Simulation summary

1. tetragonal MnCuAl2 (space group P4/mmm): r²SCAN interband part of Im ε(ω) at a photon energy of 0.5 eV 25, interband part of Im ε(ω) at a photon energy of 0.75 eV 19, interband part of Im ε(ω) at a photon energy of 1 eV 12, interband part of Im ε(ω) at a photon energy of 1.25 eV 9.9, interband part of Im ε(ω) at a photon energy of 1.5 eV 12, interband part of Im ε(ω) at a photon energy of 2 eV 18
2. hexagonal LaCu2Zn3 (space group P6/mmm): r²SCAN absolute value of eQV_zz/h at the copper nucleus 16.0 MHz, highest nuclear quadrupole resonance frequency of copper 8.01 MHz, electric field gradient (EFG) Vzz at zinc nuclei -3.35 ×10²¹ V/m², quadrupole asymmetry parameter for zinc 0.38, absolute value of eQV_zz/h at the zinc nucleus 9.87 MHz, highest nuclear quadrupole resonance frequency of zinc 2.88 MHz